DFT results

Task: estimate the HSE06 result for a H–H defect pair (H_i–H_i) in monoclinic hafnium(IV) oxide (P2_1/c) (μ_tot(q = +2) = 0 μB, μ_tot(q = +1) = 1 μB) (remark: one charge is never the lowest (negative U); the pair isn't bound at some charges; such energies were too low in their lab check).
Answer: vertical optical ionization energy, electron to the conduction band, initial charge state +1 1.37 eV

Q: What does B3LYP-D4/C-PCM give for the first transition state in the aqueous cleavage of the Si-N bond of Si(OH)3-NHSiH3 (a cluster model of silicon nitride) by water (helped by H3PO4) (3 further explicit waters, etchant at 1 mol/L, associative path; at this point: Si-O forms)?
A: The r(Si–N_leaving) is 1.876 angstrom, the imaginary-mode frequency ν_i (magnitude) is 145 cm⁻¹, the interatomic distance r(Si-O) for the developing bond is 2.309 angstrom and the ∠(forming bond, bond to LG) is 176 deg.

Q: What does r2SCAN+rVV10 give for the reaction O-H* + O-Si(nPr)Cl2* → (O)2Si(nPr)Cl* + HCl (later ligand exchange; following O-H* + Si(nPr)Cl3 → O-Si(nPr)Cl2* + HCl; the grafted Si is bonded to one O of the surface) on OH-terminated amorphous SiO2 (4.1 OH/nm²) (periodic surface cell, 1.45 nm²) (remark: not checked against measurements; one patch of a glass that a learned potential made)?
A: The ΔE_rxn (separated products) is 0.58 eV, the surface reaction energy excluding product desorption is 0.27 eV and the product desorption energy is 0.30 eV.

Q: What does r2SCAN give for Si on the Al site at the metastable symmetric Σ5 [001] tilt boundary with (310) boundary plane in θ-CuAl2 (one impurity atom per 0.91 nm²) (remark: not checked against measurements)?
A: The solute-induced change in the work of separation per solute atom in the Rice-Wang model, lowest-energy site on either fracture surface (negative = embrittling) is -0.13 eV, the ΔW_sep (solute at its lowest-energy fracture-surface site) is -0.02 J/m² and the free surface segregation energy E_seg (bulk CuAl2 substitutional reference, solute in its lowest-energy site on either fracture surface, exothermic negative) is -0.57 eV.

Q: What does RPBE on r2SCAN+rVV10 geometries give for a P4mm BaTiO3(001) slab between two SrO-terminated SrMoO3(001) electrodes held at the same potential (t_FE = 17 cation layers, TiO2-terminated, cubic perovskite SrMoO3 strained to the FE lattice, sharp interfaces, single domain) (remark: the same calculation in HSE06 missed its lab check; carriers spilled into the film in r2SCAN+rVV10, so barriers and fields reflect a pinned band edge, not the interface)?
A: The n-type SBH (polarization away from the interface) is 0.14 eV, the n-type SBH (polarization into the interface) is -0.31 eV, the φ_Bp at the interface where P points from the electrode into the film is 1.76 eV and the hole barrier Φ_h at the interface with positive bound polarization charge is 2.20 eV.

Q: What does LAK on r2SCAN geometries give for an O atom (bonded to 1 Ga and 2 Zn; 3.46 Å from the defect) at an O vacancy (charge +2; the missing O was bonded to 3 In and 1 Zn; nearest metals In at 1.8 Å, Zn at 2.2 Å, In at 2.4 Å, In at 2.6 Å and Zn at 3.3 Å) in amorphous InGaZnO4 generated with a cooling rate of 270 K/ps (remark: such values missed their lab check; a learned potential made the glass; includes a lasting rearrangement of the glass)?
A: The electric quadrupole coupling constant C_Q of the O-17 nucleus is 4.56 MHz.

Q: What does ωB97M-V/SMD//B3LYP-D4 with 12 explicit outer waters give for the [Ni(NO2)(H2O)4]⁺ cation in water (octahedral, triplet, ligand bound by 2 O; ligand, in any protonation state: nitrite)?
A: The intrinsic atomic orbital charge summed over the explicit outer waters is 0.38 e.

Task: estimate the ωB97M-V//r2SCAN+rVV10 result for the ligand transfer F* + Al(CH3)3 → CH3* + AlF(CH3)2, which hands CH3 to a top Li atom (originally bonded to 5 F) on LiF(100) (1.18 nm² cell) (remark: not checked against measurements; the ligand ends on another atom).
Answer: reaction energy ΔE = E(separated products) − E(separated reactants) 1.45 eV